* NaFeO6I (P312): r2SCAN volume 12 Å³/atom
* HfPdGe (P6_3mc): PET-MAD-S 1.6 (machine-learned potential) volume 17 Å³/atom